[an optimally tuned hybrid (PBE-based)] fluorite CaF2: calculated excess of the least direct gap over the band gap, by the optimally tuned hybrid = 0.28 eV, tuned share of exact exchange at short range = 44.8 %, spread of the Wannier function that it's tuned on = 0.65 Å²